Calculated properties

I4/mmm NbPd₃(001) deposited on Pm3̄m SrTiO₃(100)
functional: r2SCAN+rVV10
remark: this method failed a lab check: work of separation
work of interfacial separation: 2.56 J/m2

Fm-3m TiC(100) on Fm-3m Li3Sb(110), fit 2
functional: r2SCAN+rVV10
remark: this method failed a lab check: work of separation
work of interfacial separation: 1.04 J/m2

Fm3̄m NaCl(100) deposited on I4/mmm Rb₂HgO₂(001), coincidence cell 2
functional: r2SCAN+rVV10
work of interfacial separation: 0.183 J/m2
minimum interfacial distance: 2.30 Å
interface dipole Δ: 1.10 eV

P-3m1 ZrSe2(0001) on R-3m Bi2Te3(0001)
functional: r2SCAN+rVV10
work of interfacial separation: 0.243 J/m2
minimum interfacial distance: 3.58 Å
interface dipole Δ: 0.200 eV

Fm3̄m MgO(100) deposited on Fm3̄m PbS(100), coincidence cell 2
functional: r2SCAN+rVV10
work of interfacial separation: 0.465 J/m2
minimum interfacial distance: 2.74 Å
interface dipole Δ: -0.341 eV

Im3̄m Fe(100) deposited on F4̄3m AlSb(100), coincidence cell 2
functional: r2SCAN+rVV10
remark: this method failed a lab check: work of separation
work of interfacial separation: 2.12 J/m2

Fd3̄m Ge(110) deposited on Fm3̄m Ba₂MgWO₆(110), coincidence cell 2
functional: r2SCAN+rVV10
work of interfacial separation: 1.15 J/m2
minimum interfacial distance: 1.95 Å
interface dipole Δ: 1.84 eV

P4/nmm WO₃(001) deposited on Pm3̄m SrMnO₃(100)
functional: r2SCAN+rVV10
work of interfacial separation: 0.631 J/m2
minimum interfacial distance: 1.93 Å
interface dipole Δ: 0.150 eV

P4/mmm TiAlN2(110) [rock salt (100)] on R32 Ni3S2(10-11), fit 2
functional: r2SCAN+rVV10
work of interfacial separation: 1.62 J/m2
minimum interfacial distance: 2.07 Å
Φ(film) − Φ(substrate): -2.38 eV

Pmmn Cu₃Al(100) deposited on P3̄m1 MgBr₂(0001)
functional: r2SCAN+rVV10
remark: this method failed a lab check: work of separation
work of interfacial separation: 0.241 J/m2

F4̄3m CdS(110) deposited on P6₃/mmc InGaO₃(112̄0)
functional: r2SCAN+rVV10
work of interfacial separation: 0.928 J/m2
minimum interfacial distance: 2.24 Å
interface dipole Δ: 1.06 eV

Fm3̄m KCl(110) deposited on R3̄m CsICl₂(101̄1)
functional: r2SCAN+rVV10
work of interfacial separation: 0.263 J/m2
minimum interfacial distance: 2.61 Å
interface dipole Δ: -2.06 eV

Fm3̄m LaS(100) deposited on Fm3̄m CaS(100)
functional: r2SCAN+rVV10
remark: this method failed a lab check: work of separation
work of interfacial separation: 1.37 J/m2

Pm3̄n V₃Sn(100) deposited on Fd3̄m C(100)
functional: r2SCAN+rVV10
remark: this method failed a lab check: work of separation
work of interfacial separation: 5.20 J/m2

Fm3̄m CaF₂(110) deposited on I4/mmm XeF₂(110)
functional: r2SCAN+rVV10
work of interfacial separation: 0.302 J/m2
minimum interfacial distance: 2.44 Å
interface dipole Δ: 0.388 eV

Pa3̄ CuS₂(100) deposited on Fm3̄m InTe(100)
functional: r2SCAN+rVV10
work of interfacial separation: 0.436 J/m2
minimum interfacial distance: 2.76 Å
Φ(film) − Φ(substrate): 0.717 eV